DFT results

Bi₂V₃ [R3̄m, #166] was studied in WC, where its computed band gap equals 0.00 eV.